alpha-PbO2-type CaCl$_{2}$, Na-on-Ca substitution (NaCa), 1 in 8 | r2SCANh | total spin moment m$_{s}$ of the cell: 1 μB
triclinic BrF$_{3}$RbSb (No. 2), Ge-on-Sb substitution (GeSb), 1 in 6 | PBEsol | total spin moment m$_{s}$ of the cell: 1 μB